Computed values

| Crystal | Space group | Method | Bulk modulus K [GPa] | measured |
|---|---|---|---|---|
| HfZrO4 | P21 | DFT-r2SCAN | 197 | - |
| CoFeSi2O6 | P21/c | r2SCAN+U | 107 | - |
| cubic cobalt cadmium nitride (Co3CdN) | Pm-3m, no. 221 | DFT-r2SCAN | 199 | - |
| monoclinic potassium sodium indium fluoride (KNaIn2F6) | Pc, no. 7 | r2SCAN+rVV10 | 47 | - |
| monoclinic intermetallic W2NiPt3 | Cm, no. 8 | DFT-r2SCAN | 302 | - |
| Ti8Ru13Ge7 | R3m | DFT-r2SCAN | 236 | - |
| trigonal lithium gallium carbide (Li11Ga4C24) | P-3m1, no. 164 | r2SCAN+rVV10 | 108 | - |
| rhombohedral potassium lead iodide (K4PbI6) | R-3c, no. 167 | r2SCAN+rVV10 | 14 | - |
| Ca7Zn8Os(CO3)16 | R-3 | DFT-r2SCAN | 110 | - |
| triclinic Zn4Ti3Ge3O16 | P1, no. 1 | DFT-r2SCAN | 171 | - |
| PbUO4 | Pbcm | DFT-r2SCAN | 86 | - |
| Ta2SiTe4 | P-1 | r2SCAN+rVV10 | 42 | - |
| Dy2CF2 | P-3m1 | DFT-r2SCAN | 131 | - |
| rhombohedral copper beryllium aluminum oxide (CuBe3AlO5) | R3m, no. 160 | DFT-r2SCAN | 208 | - |
| BiNiSe | Pmn21 | r2SCAN+rVV10 | 87 | - |
| monoclinic intermetallic Ba2Mg2Bi3 | C2/m, no. 12 | r2SCAN+rVV10 | 34 | - |
| tetragonal GaAl3Sb2As2 | P-4m2, no. 115 | r2SCAN+rVV10 | 66 | - |
| hexagonal KZr2O2N | P63/mmc, no. 194 | DFT-r2SCAN | 144 | - |
| trigonal tantalum tungsten carbide (Ta2WC3) | P-3m1, no. 164 | DFT-r2SCAN | 355 | - |
| Pd2PtS | Cmcm | DFT-r2SCAN | 143 | - |
| monoclinic scandium hafnium nitride (Sc2Hf3N6) | C2/m, no. 12 | DFT-r2SCAN | 201 | - |
| marcasite FeTe2 | - | DFT-r2SCAN | 97 | - |
| tetragonal calcium yttrium selenide (CaY2Se4) | I-42d, no. 122 | r2SCAN+rVV10 | 64 | - |
| CuAs2O6 | C2/m | DFT-r2SCAN | 156 | - |
| Hg2CdZnS4 | P2 | DFT-r2SCAN | 63 | - |
| tetragonal molybdenum iron silicide (Mo17FeSi36) | P4/mmm, no. 123 | DFT-r2SCAN | 215 | - |
| beta-Nb2C | P-31m | DFT-r2SCAN | 250 | - |
| cubic indium tin telluride (In12Sn5Te12) | I-43m, no. 217 | DFT-PBEsol | 26 | - |
| hexagonal intermetallic LaPt5 | P6/mmm, no. 191 | DFT-r2SCAN | 195 | - |
| Na2BeSiSe4 | Pc | DFT-r2SCAN | 32 | - |
| tetragonal Li6GeTe | I41/amd, no. 141 | r2SCAN+rVV10 | 32 | - |
| stishovite (SiO2) | P42/mnm | DFT-r2SCAN | 311 | bulk modulus = 314 GPa (stishovite, isothermal) |